Computed values

When W substituting for Zr (site 2 of 2) in Zr3CrSe6 (R-3) (1 in 9) is calculated with r2SCAN, the unit-cell parameter a is 6.458 angstrom, the cell parameter along the c axis is 19.08 angstrom, the mean distance between the dopant and its 6 nearest neighbours is 2.644 angstrom and the volumetric strain based on volume per atom is -1.424 %.